{"formula": "α-ThSi2-type lanthanum digermanide", "xc": "DFT-PBE", "DOS within ~0.4 eV of EF [states/eV per atom]": 0.451}
{"formula": "GeSe (germanium(II) selenide)", "case": "nanosheet, 180°-twisted bilayer, Ge-on-Ge stacking", "xc": "DFT-r2SCAN", "calculated lowest direct bandgap [eV]": 1.845}
{"formula": "KLaHf2O6", "sg": "Pmm2, No. 25", "xc": "optB88-vdW", "enthalpy of formation [eV atom⁻¹]": -3.74}
{"formula": "Al6SnAu", "sg": "P4/nmm, No. 129", "case": "2/2 superlattice", "xc": "DFT-PBEsol", "enthalpy of formation [eV atom⁻¹]": -0.01}
{"formula": "NbWS2Te2", "sg": "R3m, No. 160", "case": "1/1 superlattice", "xc": "r²SCAN+rVV10", "remark": "doubtful", "DOS within ~0.4 eV of EF [states/eV per atom]": 0.420}
{"formula": "GaInNAs", "sg": "P3m1, No. 156", "xc": "DFT-PBEsol", "DOS within ~0.4 eV of EF [states/eV per atom]": 0.324}
{"formula": "cubic argentous oxide", "sg": "Pn-3m, No. 224", "expt.": "formation enthalpy -31.05 kJ/mol (298.15 K)", "xc": "PBEsol+D3(BJ)", "remark": "doubtful: it includes the strain energy of another functional's geometry", "enthalpy of formation [eV atom⁻¹]": 0.07}
{"formula": "TiCrN2", "sg": "P4/mmm, No. 123", "case": "1/1 superlattice", "xc": "vdW-DF-C09", "DOS within ~0.4 eV of EF [states/eV per atom]": 0.454, "spin polarization near the Fermi level [%]": 14.54, "highest spin moment of any atom [Bohr magnetons]": 2.299}
{"formula": "PtS2 (platinum disulphide)", "case": "nanosheet", "xc": "DFT-PBE", "VBM depth below vacuum [eV]": 6.36}
{"formula": "ordered GaTe0.5Se0.5", "case": "nanosheet, two monolayers in the same orientation, tellurium above gallium", "xc": "PBE+D3(BJ)", "remark": "doubtful", "VBM depth below vacuum [eV]": 5.49}
{"formula": "GaSe (gallium monoselenide)", "case": "nanosheet, two monolayers in the same orientation, selenium above gallium", "xc": "vdW-DF-cx", "interlayer binding energy of the bilayer [J/m^2]": 0.282}
{"formula": "WO2", "case": "sheet, two layers, turned 180°, O over W", "xc": "DFT (LDA)", "VBM depth below vacuum [eV]": 6.53}
{"formula": "InScSTe2", "case": "sheet, two layers, turned 180°, S over a deeper Te", "xc": "DFT-r2SCAN", "remark": "doubtful", "VBM depth below vacuum [eV]": 5.21}
{"formula": "LaPd2Ge2", "sg": "I4/mmm, No. 139", "xc": "DFT-PBEsol", "remark": "doubtful: it includes the strain energy of another functional's geometry", "enthalpy of formation [eV atom⁻¹]": -0.87}
{"formula": "MnCdAsI", "sg": "P3m1, No. 156", "xc": "MACE-MPA-0 (machine-learned potential)", "elastic modulus C11 [GPa]": 35.46, "elastic modulus C12 [GPa]": 47.62, "elastic modulus C13 [GPa]": 19.44, "elastic modulus C33 [GPa]": 63.93, "elastic modulus C44 [GPa]": -0.21, "max. Γ phonon freq. (computed cell) [cm^-1]": 152.8}
{"formula": "InS (indium(II) sulfide)", "case": "nanosheet", "xc": "revPBE+D3(BJ)", "E_vac − E_CBM [eV]": 4.41}
{"formula": "ordered In0.5Al0.5P0.5Sb0.5", "sg": "P3m1, No. 156", "xc": "MACE-MPA-0 (machine-learned potential)", "Hill shear modulus [GPa]": 25.38, "modulus of elasticity (Hill average) [GPa]": 66.53, "elastic modulus C11 [GPa]": 91.31, "elastic modulus C12 [GPa]": 45.23, "elastic modulus C13 [GPa]": 34.02, "elastic modulus C33 [GPa]": 118.3}
{"formula": "V2TaTiC4", "sg": "P2/c, No. 13", "case": "2/2 superlattice", "xc": "AM05", "calculated band gap Eg [eV]": 0.00}
{"formula": "NbSeTe", "case": "nanosheet, bilayer, parallel stacking, Se above a hollow site", "xc": "SCAN", "DOS within ~0.2 eV of EF [states/eV per atom]": 0.910}
{"formula": "InAl3As2P2", "sg": "Pmm2", "case": "2 + 2 superlattice", "xc": "DFT-PBEsol", "harmonic mean of the directional hole effective masses [mₑ]": 0.242}
{"formula": "B2S2Te", "case": "nanosheet", "xc": "PBE+D3(BJ)", "work function φ [eV]": 3.64}
{"formula": "ordered Al0.5In0.25Ga0.25P0.5As0.5", "sg": "R3m, No. 160", "case": "1/1 superlattice", "xc": "DFT (LDA)", "me* [mₑ]": 0.09}
{"formula": "ordered Ba0.5Sr0.5PtAl", "sg": "Pmm2, No. 25", "case": "2/2 superlattice", "xc": "DFT-PBEsol", "ρ_calc [g/cc]": 7.269, "b lattice parameter [Å]": 4.807, "average bond length from Ba to its 12 closest atoms [Å]": 3.467, "average bond length from Sr to its 12 closest atoms [Å]": 3.435}
{"formula": "WMoSe2S2", "sg": "P-6m2", "case": "2 + 2 superlattice", "xc": "rev-vdW-DF2", "ρ_calc [g/cc]": 7.205, "mean NN distance [Å]": 2.476, "cell length a [Å]": 3.235, "length of lattice vector c [Å]": 12.76, "average bond length from Se to its 3 closest atoms [Å]": 2.526, "average bond length from S to its 3 closest atoms [Å]": 2.426}
{"formula": "ordered W0.5Mo0.5Se2", "sg": "P-6m2, No. 187", "xc": "PBE+D3(BJ)", "cell volume per atom [Å^3/atom]": 19.7}
{"formula": "BiSbSTe2", "case": "nanosheet", "xc": "DFT-HSE06", "remark": "doubtful", "E_vac − E_CBM [eV]": 4.86}
{"formula": "PtClBr", "case": "nanosheet, bilayer, one layer rotated by 180°, Br directly above Pt", "xc": "DFT (LDA)", "DOS within ~0.2 eV of EF [states/eV per atom]": 1.956}
{"formula": "CoNiTe4", "sg": "P-3m1, No. 164", "case": "1/1 superlattice", "xc": "MACE-MPA-0 (machine-learned potential)", "Hill shear modulus [GPa]": 19.76, "modulus of elasticity (Hill average) [GPa]": 52.12, "elastic modulus C11 [GPa]": 112.8, "elastic modulus C12 [GPa]": 48.27, "elastic modulus C13 [GPa]": 28.01, "elastic modulus C33 [GPa]": 47.79}
{"formula": "YInCl2", "case": "sheet, two layers, turned 180°, Cl over Y", "xc": "PBE+D3(BJ)", "cell length a [Å]": 3.613, "mean NN distance [Å]": 2.744, "thickness d from the bottommost to the topmost atom [Å]": 15.04, "center-to-center interlayer distance [Å]": 9.002}
{"formula": "ordered InP0.5Sb0.5", "sg": "P-4m2, No. 115", "xc": "DFT-PBE", "enthalpy of formation [eV atom⁻¹]": -0.12}
{"formula": "TaNbPSbS2", "sg": "Cm", "case": "1 + 1 superlattice", "xc": "PET-OMAD-S (machine-learned potential)", "θD^el [K]": 334.1}
{"formula": "NaAgIn2Se4", "sg": "I-4, No. 82", "case": "1/1 superlattice", "xc": "DFT (LDA)", "me* [mₑ]": 0.10}